Computed values

When Na2LiAs2 (space group C2/m) is calculated with r2SCAN meta-GGA, the Fermi-level density of states is 0.33 per eV per atom.
We ran r2SCAN meta-GGA on Mn3 Rh4 Sn1 (space group I4/mmm) and found that its Fermi-level density of states is 0.47 per eV per atom.
When Al2 Mg1 Zn6 (space group Immm) is calculated with r2SCAN meta-GGA, the Fermi-level density of states is 0.28 per eV per atom.
We ran r2SCAN meta-GGA on Cr3Mn5 (space group Cmmm) and found that its Fermi-level density of states is 0.52 per eV per atom.
We ran r2SCAN+rVV10 on Sb1 Te2 Y3 (space group P-3m1) and found that its Fermi-level density of states is 0.48 per eV per atom.
When Au2 Cu1 Ga1 Sc4 (space group R-3m) is calculated with r2SCAN meta-GGA, the Fermi-level density of states is 0.59 per eV per atom.
We ran r2SCAN meta-GGA on N2 Pu1 U1 (space group R-3m) and found that its Fermi-level density of states is 1.09 per eV per atom.
We ran r2SCAN meta-GGA on In7 Mg5 Sr1 (space group Imm2) and found that its Fermi-level density of states is 0.35 per eV per atom.
We ran r2SCAN meta-GGA on La1 Sc2 Zr1 (space group R3m) and found that its Fermi-level density of states is 1.07 per eV per atom.
We ran r2SCAN meta-GGA on B1 Ho5 Si3 (space group P63/mcm) and found that its Fermi-level density of states is 0.73 per eV per atom.
When Fe1 Sc1 Si1 (space group Pnma) is calculated with r2SCAN meta-GGA, the Fermi-level density of states is 0.41 per eV per atom.
We ran r2SCAN+rVV10 on Sn4Bi3 (space group R-3m) and found that its Fermi-level density of states is 0.42 per eV per atom.
When B1 Pt2 Rh4 Sn2 (space group I4/mmm) is calculated with r2SCAN meta-GGA, the Fermi-level density of states is 0.60 per eV per atom.
We ran r2SCAN meta-GGA on Ca2 Ga6 La1 (space group P6/mmm) and found that its Fermi-level density of states is 0.35 per eV per atom.
When Ga1 Y1 Zn1 (space group Immm) is calculated with r2SCAN meta-GGA, the Fermi-level density of states is 0.57 per eV per atom.
We ran r2SCAN meta-GGA on Al1 Ba5 O11 Pd2 (space group Pnma) and found that its Fermi-level density of states is 0.37 per eV per atom.